Simulation summary

* Zn-alloyed rock-salt MgO containing 2 Zn in place of Mg per 16 formula units, one quasi-random cell, stress-free: r2SCAN+rVV10 (remark: not checked against measurements) energy with respect to 0.875 rock-salt MgO + 0.125 wurtzite ZnO 16.8 meV per formula unit